Calculated properties

| crystal | symmetry | case | functional | remark | result |
|---|---|---|---|---|---|
| tetragonal BaTiO₃ | No. 99 | interstitial Al atom | r2SCAN with HSE06 band edges | the perfect host is probably unstable at 0 K; a lower state may be missing; a further charge may be stable | max. stable charge state q 3 e; lowest stable net charge 0.00 e |
| ZnInGaO₄ | No. 160 | Si-on-Zn substitution | DD-RSH-CAM | a further charge may be stable | max. stable charge state q 2 e; lowest stable net charge 0.00 e |
| wurtzite CdS | P63mc | interstitial Cr | DD-RSH-CAM | a lower state may be missing; a further charge may be stable; this method missed its lab check | max. stable charge state q 2 e; lowest stable net charge 0.00 e |
| hexagonal BN | - | interstitial Zn atom | HSE06 | a lower state may be missing; this method missed its lab check | max. stable charge state q 2 e; lowest stable net charge -1 e |
| 3C-SiC | F-43m | interstitial Cl | DD-RSH-CAM | a lower state may be missing; this method missed its lab check | max. stable charge state q 1 e; lowest stable net charge 0.00 e |
| m-ZrO₂ | - | interstitial Al atom | DD-RSH-CAM | a lower state may be missing; a further charge may be stable; this method missed its lab check | max. stable charge state q 3 e; lowest stable net charge 0.00 e |
| CuAu-ordered Ga₀.₅Al₀.₅As | - | Co-on-Al substitution, chemically ordered alloy | DD-RSH-CAM | this method missed its lab check | max. stable charge state q 0.00 e; lowest stable net charge -1 e |
| β-Ga₂O₃ | No. 12 | interstitial Cl atom | r2SCAN with HSE06 band edges | a lower state may be missing | max. stable charge state q 1 e; lowest stable net charge -1 e |
| Zn2SnO4 | P4122 | Sb on Zn's site, on the 4c site with 4 O neighbours at a mean 1.99 Å | r2SCAN with HSE06 band edges | a further charge may be stable | max. stable charge state q 3 e; lowest stable net charge 0.00 e |
| ordered Hf₀.₅Zr₀.₅O₂ | No. 4 | H-on-O substitution, ordered alloy, lattice site 2a, coordination shell Zr ×2, Hf ×1, O ×1 at avg. 2.21 Å | r2SCAN with HSE06 band edges | the carriers may be the host's own; a further charge may be stable; this method missed its lab check | max. stable charge state q 1 e; lowest stable net charge -1 e |
| monoclinic As₂Te₃ | - | Mg-on-As substitution, 4i site, CN = 6 (Te), mean d = 2.88 Å | DD-RSH-CAM | this method missed its lab check | max. stable charge state q 0.00 e; lowest stable net charge -1 e |
| wurtzite GaN | - | Pd-on-Ga substitution | DD-RSH-CAM | a charge may not be stable | max. stable charge state q 2 e; lowest stable net charge -2 e |
| alpha-Si₃N₄ | - | interstitial Mg atom | DD-RSH-CAM | a further charge may be stable; a lower state may be missing; this method missed its lab check | max. stable charge state q 2 e; lowest stable net charge 0.00 e |
| ordered InAs₀.₂₅P₀.₇₅ | No. 215 | H-on-P substitution, chemically ordered alloy | DD-RSH-CAM | - | max. stable charge state q 2 e; lowest stable net charge 0.00 e |
| Dy₂O₃ | No. 206 | As-on-O substitution | r2SCAN with HSE06 band edges | a further charge may be stable; this method missed its lab check | max. stable charge state q 5 e; lowest stable net charge -1 e |
| an adatom of Co on free-standing monolayer phosphorene | - | - | HSE06 | - | upper limit of the stable charge-state range 1 e; lower end of the range of stable charges 0.00 e |
| cubic GaAs | - | interstitial Na atom | DD-RSH-CAM | a lower state may be missing; this method missed its lab check | max. stable charge state q 1 e; lowest stable net charge 0.00 e |
| 1T-ZrSe₂ (monolayer, free-standing), defect: Ti adatom | - | - | HSE06 | a further charge may be stable; a charge is only barely stable | upper limit of the stable charge-state range 2 e; lower end of the range of stable charges -1 e |
| 2H-MoS₂ | - | Ta-on-Mo substitution | r2SCAN+rVV10 with HSE06 band edges | a further charge may be stable; this method missed its lab check | max. stable charge state q 0.00 e; lowest stable net charge -1 e |
| cubic ZnTe | - | interstitial Co atom | HSE06 | a lower state may be missing; this method missed its lab check | max. stable charge state q 1 e |
| α-GeSe | No. 62 | interstitial O atom | DD-RSH-CAM | a lower state may be missing; a further charge may be stable; a charge may not be stable; this method missed its lab check | max. stable charge state q 0.00 e; lowest stable net charge -2 e |
| 2H-WS2 | P63/mmc | interstitial Co | r2SCAN+rVV10 with HSE06 band edges | a lower state may be missing | max. stable charge state q 1 e; lowest stable net charge -1 e |
| zinc-blende Ge₀.₅Si₀.₅ | - | interstitial Mg atom | DD-RSH-CAM | a lower state may be missing; a further charge may be stable; this method missed its lab check | max. stable charge state q 2 e; lowest stable net charge 0.00 e |
| wurtzite ZnO | - | Co-on-Zn substitution | DD-RSH-CAM | a charge may not be stable; this method missed its lab check | max. stable charge state q 3 e |
| YAl₃N₄ | No. 8 | Cu-on-Al substitution, atomically ordered alloy, substitution at the 2a Wyckoff site, 4 neighbouring N atoms, average site–N distance 1.96 Å | DD-RSH-CAM | the carriers may be the host's own; a charge may not be stable; a further charge may be stable; this method missed its lab check | max. stable charge state q 4 e |
| ferroelectric orthorhombic HfO₂ | - | interstitial F atom | DD-RSH-CAM | a lower state may be missing; this method missed its lab check | max. stable charge state q 1 e; lowest stable net charge -1 e |
| ordered In₀.₁₂₅Al₀.₈₇₅N | No. 8 | Ti-on-Al substitution, atomically ordered alloy, substitution at the 4b Wyckoff site, 4 neighbouring N atoms, average site–N distance 1.90 Å | r2SCAN with HSE06 band edges | this method missed its lab check | max. stable charge state q 1 e; lowest stable net charge 0.00 e |
| 2H-WSe₂ | - | C-on-W substitution | r2SCAN+rVV10 with HSE06 band edges | a charge may not be stable | max. stable charge state q 1 e |
| MgAl₂O₄ spinel | No. 227 | Mo-on-Mg substitution | r2SCAN with HSE06 band edges | - | max. stable charge state q 4 e |
| zinc-blende GaP | F-43m | interstitial Mo | HSE06 | a lower state may be missing; this method missed its lab check | max. stable charge state q 2 e; lowest stable net charge 0.00 e |
| cubic BAs | No. 216 | La-on-B substitution | HSE06 | - | max. stable charge state q 1 e; lowest stable net charge 0.00 e |
| hexagonal La₂O₃ | No. 164 | interstitial Pt atom | r2SCAN with HSE06 band edges | a further charge may be stable; a lower state may be missing | max. stable charge state q 4 e; lowest stable net charge 0.00 e |